With CAM-B3LYP, we obtain for tetragonal CuHg$_2$AlSe$_4$ (I$\bar{4}$) a calculated maximum gap around the Fermi energy of 3.333 eV and a calculated energy of the lowest unoccupied state relative to the highest occupied state of 3.333 eV.